- monoclinic ScTaO$_4$(110)/tetragonal InGaAs$_2$(100) [zincblende (110)] interface: r²SCAN+rVV10 W$_{sep}$ 0.450 J/m^2, shortest nearest-neighbor distance across the interface 2.27 Å, interfacial dipole shift -0.211 eV
- Fm-3m TiN(100) on F-43m VFeSb(110), fit 2: r²SCAN+rVV10 with HSE06 band edges (remark: this method failed a lab check: a barrier's change between two metals on one substrate) electron barrier height 0.690 eV, hole barrier height 0.755 eV
- YAs/InGaP$_2$(110) metal-semiconductor junction: r2SCAN meta-GGA specific interfacial energy 0.310 J/m^2
- tetragonal BaS$_3$(001)/rock-salt MgO(100) heterojunction: r²SCAN+rVV10 with HSE06 band edges hole barrier from the film into the substrate -0.454 eV, electron barrier from the substrate into the film -4.70 eV
- monoclinic Sr$_2$SiO$_4$: r2SCAN meta-GGA G-modulus 50 GPa, Young's modulus E 127 GPa
- P42/mnm NiF2(100) on P-4m2 InGaSb2(100) [zincblende (110)]: r²SCAN+rVV10 with HSE06 band edges hole barrier from the film into the substrate -3.77 eV, electron barrier from the substrate into the film 2.10 eV
- Pm-3m TiIr3(100) on Pnma CaSnO3(010): r²SCAN+rVV10 (remark: this method failed a lab check: work of separation) W$_{sep}$ 3.60 J/m^2
- two-layer PdTe$_2$ slab: r²SCAN+rVV10 (remark: this method failed a lab check: work of separation) work of separation W$_{sep}$ 0.571 J/m^2
- a-HfO$_2$ with a Ni$_3$Sc metal gate: r2SCAN meta-GGA (remark: a learned potential made the glass) electrode work function (WF) after interface cleavage 3.39 eV, unrelaxed work of separation 3.24 J/m^2
- YFe$_2$Si$_2$ (space group #139): r2SCAN meta-GGA G-modulus 73 GPa, Young's modulus E 183 GPa
- SrGeS$_3$ (space group #14): HSE06 hybrid DFT calculated smallest valence-to-conduction band separation at the same k-point 3.53 eV, calculated band gap including spin-orbit coupling 3.30 eV
- tetragonal KrF$_2$(112)/orthorhombic CaZrO$_3$(010) heterojunction: r²SCAN+rVV10 with HSE06 band edges hole barrier from the film into the substrate -1.31 eV, electron barrier from the substrate into the film -2.30 eV